## α-quartz SiO2(0001) with 9.7 geminal silanols per nm², etch step (*O)2Si(OH)2 + HCOOH(g) → (*O)Si(OCHO)(OH)2 + *OH (HCOOH breaking the Si-O back bond), 1.44 nm² cell
r²SCAN+rVV10 results
Si-O distance at the transition state (a bond that the reaction forms): 1.74 Å
O-H distance at the transition state (a bond that the reaction forms): 0.99 Å
scissile O–H bond length in the transition structure: 1.66 Å
scissile Si–O bond length in the transition structure: 2.30 Å

## Si(100)-(2×1), with one H on each dimer atom, etch step (*Si)2Si(OH)2 + H2O(g) → (*Si)Si(OH)3 + *SiH (H2O breaking the Si-Si back bond; once the site has reacted with 1 H2O), 1.18 nm² cell
r²SCAN+rVV10 results
Si-O separation at the saddle point (bond formed in the reaction): 1.82 Å
Si-H separation at the saddle point (bond formed in the reaction): 2.29 Å
O-H separation at the saddle point (bond broken in the reaction): 0.98 Å
Si···Si separation in the transition state, a bond that is broken: 3.15 Å
lower bound on the imaginary frequency of the transition state: 103 cm^-1